r2SCAN meta-GGA predicts that orthorhombic LaIrSi₂ (Cmcm, no. 63) has a minimum directional plasma frequency of 2.27 eV, a maximum plasma frequency over all directions of 5.64 eV, an rms electron velocity at the Fermi level of 5.70 10⁵ m/s, a resistivity–MFP product of 14.8 10⁻¹⁶ Ω m², a best-axis resistivity scaling figure of merit ρ0 × λ of 9.8 10⁻¹⁶ Ω m² and a ρλ along the worst axis of 46.4 10⁻¹⁶ Ω m².
r2SCAN meta-GGA predicts that tetragonal Sc₂BC₂ (I4/mmm, no. 139) has a minimum directional plasma frequency of 2.94 eV, a maximum plasma frequency over all directions of 5.34 eV, an rms electron velocity at the Fermi level of 4.48 10⁵ m/s, a resistivity–MFP product of 15.6 10⁻¹⁶ Ω m², a best-axis resistivity scaling figure of merit ρ0 × λ of 10.5 10⁻¹⁶ Ω m² and a ρλ along the worst axis of 20.6 10⁻¹⁶ Ω m².
r2SCAN meta-GGA predicts that orthorhombic Cs₂Au₂Cd (Immm, no. 71) has a minimum directional plasma frequency of 1.83 eV, a maximum plasma frequency over all directions of 4.71 eV, an rms electron velocity at the Fermi level of 6.54 10⁵ m/s, a resistivity–MFP product of 23.1 10⁻¹⁶ Ω m², a best-axis resistivity scaling figure of merit ρ0 × λ of 17.8 10⁻¹⁶ Ω m² and a ρλ along the worst axis of 57.5 10⁻¹⁶ Ω m².
r2SCAN meta-GGA gives hexagonal ThTe (thorium monotelluride) (P6̄m2, no. 187) a minimum directional plasma frequency of 0.81 eV, a maximum plasma frequency over all directions of 1.70 eV, an rms electron velocity at the Fermi level of 2.94 10⁵ m/s, a resistivity–MFP product of 73.8 10⁻¹⁶ Ω m², a best-axis resistivity scaling figure of merit ρ0 × λ of 55.5 10⁻¹⁶ Ω m² and a ρλ along the worst axis of 217.1 10⁻¹⁶ Ω m².
r2SCAN+rVV10 gives Ba2BiSb2 (Immm) a minimum directional plasma frequency of 0.92 eV, a maximum plasma frequency over all directions of 5.66 eV, an rms electron velocity at the Fermi level of 6.71 10⁵ m/s, a resistivity–MFP product of 27.4 10⁻¹⁶ Ω m², a best-axis resistivity scaling figure of merit ρ0 × λ of 12.8 10⁻¹⁶ Ω m² and a ρλ along the worst axis of 249.3 10⁻¹⁶ Ω m².
r2SCAN+rVV10 gives Ba4HgSn6 (P-6m2) a minimum directional plasma frequency of 0.87 eV, a maximum plasma frequency of 2.58 eV, an rms electron velocity at the Fermi level of 3.22 10⁵ m/s, a resistivity–MFP product of 62.6 10⁻¹⁶ Ω m², a best-axis resistivity scaling figure of merit ρ0 × λ of 27.0 10⁻¹⁶ Ω m² and a ρλ along the worst axis of 184.0 10⁻¹⁶ Ω m².
r2SCAN meta-GGA predicts that hexagonal PdBe₄Zn (P6₃mc, no. 186) has a minimum directional plasma frequency of 1.86 eV, a maximum plasma frequency over all directions of 2.19 eV, an rms electron velocity at the Fermi level of 3.00 10⁵ m/s, a resistivity–MFP product of 50.3 10⁻¹⁶ Ω m², a best-axis resistivity scaling figure of merit ρ0 × λ of 42.0 10⁻¹⁶ Ω m² and a ρλ along the worst axis of 55.8 10⁻¹⁶ Ω m².
DFT (PBEsol) predicts that cubic ScTa₃C₄ (Pm3̄m, no. 221) has a minimum directional plasma frequency of 6.21 eV, a maximum plasma frequency over all directions of 6.21 eV, an rms electron velocity at the Fermi level of 7.93 10⁵ m/s, a resistivity–MFP product of 10.2 10⁻¹⁶ Ω m², a best-axis resistivity scaling figure of merit ρ0 × λ of 10.2 10⁻¹⁶ Ω m² and a ρλ along the worst axis of 10.2 10⁻¹⁶ Ω m².